Within rev-vdW-DF2, NbW3S8 [P-6m2] is found to have an enthalpy of formation of -1.0 eV per atom.
Within DFT-r2SCAN, Hg6Se5Te [P3m1] is found to have an enthalpy of formation of -0.2 eV per atom.
Within SevenNet-l3i5 (machine-learned potential), TiCrO3 [R32] (remark: without LO-TO splitting) is found to have a highest optical phonon frequency at Γ of 598 cm^-1.
Within DFT-PBE, Sr3PCl3 [Pm-3m] is found to have an average high-frequency dielectric constant of 4.289, a polarization-averaged long-wavelength refractive index of 2.071 and a birefringence Δn (n_e − n_o) of 0.000.
Within DFT (LDA), SrHfMn2Ga10 [Pmmm] (+2.4% biaxial strain in the (001) plane, other dimensions held) is found to have a DOS within ~0.4 eV of E_F of 0.632 states/eV per atom, a strain energy E_s of 13.62 meV per atom and a ⟨σ_∥⟩ (tension positive) of 5.184 GPa.
Within DFT-PBE, MoReS2Te2 [P3m1] (remark: doubtful: it includes the strain energy of another functional's geometry) is found to have an enthalpy of formation of -0.2 eV per atom.
ordered Sn0.3Ge0.4Si0.3 [Cm] was studied in DFT (LDA), where its DOS within ~0.2 eV of E_F equals 0.047 states/eV per atom.
AgInOS [R3m] was studied in DFT (LDA) (remark: doubtful: it includes the strain energy of another functional's geometry), where its enthalpy of formation equals -0.7 eV per atom.